Simulation summary

1. α-cristobalite SiO2(101) with 4.9 single silanols per nm², reaction Ge-O-H* + ZnEt2 → Ge-O-ZnEt* + C2H6 (next cycle's ligand exchange; following O-H* + GeCl4 → O-GeCl3* + HCl and then O-GeCl3* + H2O → O-GeCl2(OH)* + HCl and then O-GeCl2(OH)* + H2O → O-GeCl(OH)2* + HCl and then O-GeCl(OH)2* + H2O → O-Ge(OH)3* + HCl; the grafted Ge is bonded to one O of the surface), 1.63 nm² cell: HSE06-D3(BJ)//r2SCAN+rVV10 (remark: r2SCAN+rVV10 missed its lab check on barriers) E(TS) − E(adsorbed reactants) 0.90 eV, ETS relative to the separated reactants 0.12 eV, overall barrier Eb (biggest climb from any state to a downstream state, up to and including desorption) 0.90 eV